Simulation summary

At the ωB97M-V/C-PCM//B3LYP-D4 level, the aqueous cleavage of the Si-H bond of Si-H at a corner of a ten-atom cage cut from silicon and capped with H, as on a (111) face (a cluster model of silicon) by F⁻ (microsolvated by 3 extra waters, 1 mol/L etchant, associative route) (remark: this method missed its lab check) shows a free energy of the product complex with respect to the isolated reactants at 25 °C of -10.0 kJ mol⁻¹.